Simulation summary

In3Al3Sb2PAs3 in P31m
functional: DFT (PBEsol)
calculated Vickers hardness (empirical relation): 4.387 GPa
isotropic aggregate V_P: 4.544 km/s
transverse sound velocity v_t of the polycrystalline aggregate: 2.472 km/s
Debye temperature from elastic constants: 274.0 K

SnSi4C5 in #156, neutral vacancy on the C sublattice (site 4 of 5), 30-atom cell
functional: DFT (PBE)
mean outward displacement of first-shell atoms from the defect site: -0.018 angstrom
maximum change in position of a host atom: 0.184 angstrom

Sc4AlN5 in #12, (100)-oriented surface, 9.0 Å film
functional: DFT (PBEsol)
surface energy: 3.61 J/m²

α-Bi2O3 in P21/c, (010) surface, 4.0 Å film
functional: HSE06@PBE
valence band maximum below the vacuum level: 6.21 eV

Ta2Mo2CN in #119
functional: DFT (PBEsol)
mean atomic volume: 12.6 Å^3/atom

HfSnO4 in Cmmm, (010) surface, 13.6 Å film
functional: HSE06@PBE
valence band maximum below the vacuum level: 8.72 eV

CuPt-ordered InAlP2 in R3m, (11-20) surface, 8.0 Å film
functional: rSCAN
remark: doubtful: it includes the strain energy of another functional's geometry
surface energy: 0.80 J/m²

cubic rubidium borohydride in #216, (001)-oriented surface, 17.4 Å film
functional: DFT (PBE)
surface energy: 0.09 J/m²

ZnGeO3 in C2/m
functional: DFT (PBE)
mass density: 5.639 g/cm3
mean NN distance: 1.874 angstrom
lattice parameter along the a axis: 12.51 angstrom
b-axis length: 3.036 angstrom
lattice constant c: 5.977 angstrom
lattice angle β of the conventional cell: 105.3 °

high-pressure rhombohedral KO3Cl, neutral vacancy on the Cl sublattice, 45-atom cell
functional: DFT (r2SCAN)
net magnetic moment of the simulation cell (spin only): 1 μ_B
highest spin moment of any atom: 0.299 μ_B

Cd2SeTe in #156
functional: DFT (LDA)
calculated HOMO-LUMO energy gap ΔE_HL: 0.066 eV

SnSb2Te4, substitutional Fe on the Sn site in a sheet, 1 in 4
functional: DFT (PBEsol)
work function: 4.36 eV